Simulation summary

| formula | space group | case | method | result |
|---|---|---|---|---|
| ZnCd4S4Se | P1 | - | HSE06 | formation energy per atom -0.8 eV/atom |
| La5AgSn2 | I4/mmm | Li substituting for Ag, 1 in 4 | PBEsol | near-Fermi-level density of states (DOS, window half-width ≈ 0.4 eV) 1.062 states/eV per atom |